{"formula": "La4 O9 Y2", "sg": "R3", "xc": "MACE-MPA-0 (machine-learned potential)", "lowest optical-branch frequency at the BZ center (negative for an imaginary mode) [cm⁻¹]": 78.66}
{"formula": "Ba2ZrTiO6", "sg": "Pmm2", "case": "-2.25% biaxial strain in the (001) plane, other dimensions held", "xc": "AM05", "remark": "doubtful: it includes the strain energy of another functional's geometry", "strain energy per atom [meV per atom]": -4.556}
{"formula": "Pb2HfTiO6", "sg": "Pmm2", "case": "-2% uniaxial strain along [010]", "xc": "PBEsol", "a [Å]": 4.024, "b lattice parameter [Å]": 7.776, "unit cell dimension c [Å]": 4.233, "theoretical density [g/cm3]": 9.236, "mean nearest-neighbour distance [Å]": 2.034, "minimum first-shell coordination distance d_min of Ti [Å]": 1.770}
{"formula": "Hg2AsCl", "sg": "R3m", "xc": "revPBE", "remark": "doubtful", "average Fermi velocity [10⁵ m/s]": 3.263}
{"formula": "Ni1 Sb2 Sn1", "sg": "R3m", "xc": "LAK", "remark": "doubtful: it includes the strain energy of another functional's geometry", "ΔH_f [eV/atom]": 0.17}
{"formula": "Al1 N3 Sc1 Y1", "sg": "Cm", "xc": "PET-OMAD-S (machine-learned potential)", "modulus of rigidity (Hill average) [GPa]": 115.0, "polycrystalline Young's modulus (Hill) [GPa]": 288.1, "Voigt-Reuss-Hill Poisson ratio ν_VRH": 0.253, "longitudinal acoustic velocity (polycrystalline average) [km/s]": 8.345, "transverse wave speed c_T in a polycrystalline solid [km/s]": 4.800, "Debye temperature derived from elastic moduli [K]": 708.3}
{"formula": "Fe1 Li1 P1", "sg": "P4/nmm", "case": "+3% uniaxial strain along [001], other dimensions held", "xc": "PBEsol", "remark": "without LO-TO splitting", "highest Γ-point phonon frequency [cm⁻¹]": 418}
{"formula": "Mg2ZnO3", "sg": "Pmmm", "case": "at 4.5 GPa", "xc": "PBEsol", "total (electronic + ionic) dielectric constant": 12.5}
{"formula": "NbC", "sg": "P63mc", "case": "at 10 GPa", "xc": "PET-OMat-S (machine-learned potential)", "enthalpy relative to the zinc-blende phase [meV per atom]": -140.4}
{"formula": "Si2CN4", "sg": "Aea2", "xc": "PBE+D3(BJ)", "remark": "doubtful", "directional harmonic mean hole mass ⟨1/m_h*⟩⁻¹ [m₀]": 2.453}
{"formula": "CsO3Cl", "sg": "P21/m", "xc": "TPSS", "remark": "doubtful: it includes the strain energy of another functional's geometry", "ΔH_f [eV/atom]": -0.68, "measured": "CsO3Cl (hexagonal, R3m): formation enthalpy -407 kJ/mol"}
{"formula": "GaAlN2", "sg": "P3m1", "case": "P3m1 order with 38% unlike pairs", "xc": "SevenNet-0 (machine-learned potential)", "energy relative to the P3m1 ordering with 25% unlike pairs [meV per atom]": 0.614}